DFT results

- isolated HfO<sub>2</sub>(101) slab of 6 cation layers cleaved from the bulk polar orthorhombic Pmn21 phase, hkl for a 3.4 × 5.1 × 3.8 Å cell, 1 × (F⁻ added on the + face, O → F on the − face) per 26 Å² cell: one-shot HSE06 on r2SCAN+rVV10 orbitals and geometries (remark: not checked against measurements) parent-crystal ΔE vs. bulk monoclinic (P21/c) 136.2 meV per cation
- freestanding Hf<sub>0.5</sub>Zr<sub>0.5</sub>O<sub>2</sub> membrane with (101) faces and 8 cation layers, derived from the polar oIII polymorph (Pca2_1), polarization along c, alternating Hf and Zr planes, 3 O replaced by NH per 37 Å² cell on each surface: PBEsol on r2SCAN+rVV10 geometries (remark: not checked against measurements) parent-crystal ΔE vs. bulk monoclinic (P21/c) 55.2 meV per cation
- vacuum-separated ZrO<sub>2</sub> (112) slab containing 8 cation planes and constructed from the tetragonal structure (space group P42/nmc), hkl in the 3.6 × 3.6 × 5.2 Å cell setting, 1 H<sub>2</sub>O/37 Å² adsorbed on each face: PBEsol on r2SCAN+rVV10 geometries (remark: not checked against measurements) parent-crystal ΔE vs. bulk monoclinic (P21/c) 78.7 meV per cation